First-principles data

compound & system & functional & remark & Hf 4f core-level shift (CLS) referenced to the same atom in the defect-free cell [eV] \\
\hline
m-HfO$_{2}$(001)/a-SiO$_{2}$ heterostructure & Hf atom (bonded to 6 O at 2.05 to 2.39 Å; 2.0 Å from the defect's centre; 6.3 Å into the monoclinic HfO2 from the other interface) at an O vacancy (charge 0; 5.9 Å into the monoclinic HfO2 from the interface) in a stack & HSE06 ΔSCF & atoms' shifts narrowly missed their lab check; one small model of the interface; the frozen core made Hf's shifts 21% too large in test molecules & -0.51 \\